DFT (r2SCAN) run on interstitial O at the (113) twin boundary in C54 TiSi2, most stable site, one solute atom per 0.72 nm², with a the shortest axis and c the longest finished: nearest Si neighbor distance of the O solute = 1.76 Å, nearest Ti neighbor distance of the O solute = 1.97 Å, QTAIM charge of the O solute = -1.51 e, O solute Voronoi volume = 10.7 Å^3